HISS predicts that oxygen-vacancy–hydrogen complex near the interface of an amorphous Al2O3 film on amorphous InGa3Zn2O8 (at a depth of 0.3 Å in amorphous InGa3Zn2O8 from interface 1) (remark: one site in one model; a metastable level in HSE06; the passivant doesn't stay bonded at the defect; its depth differs with its charge; the same calculation in HSE06 missed its lab check) has an ε(+2/+1) − E_VBM, a-InGa3Zn2O8 of 1.28 eV.

DFT-HSE06 predicts that H_i point defect near the interface of a-HfO2 on a-InGa3Zn2O8 (site in a-InGa3Zn2O8 at 0.9 Å from interface no. 1, coordinated by 1 O in the +1 state and by 1 O in the -1 state) (remark: one site in one model; a metastable level; the glass itself may hold the carrier; includes a wider rearrangement of the stack; the H stays a proton, with its electrons on the stack's own atoms; this method missed its lab check) has an ε(0/-1) − E_VBM, a-InGa3Zn2O8 of 2.79 eV, a trap depth below the conduction band of amorphous InGa3Zn2O8, 0/-1 transition of 0.07 eV, an ε(0/-1) − E_VBM, a-HfO2 of 2.26 eV and a trap depth below the conduction band of amorphous HfO2, 0/-1 transition of 3.30 eV.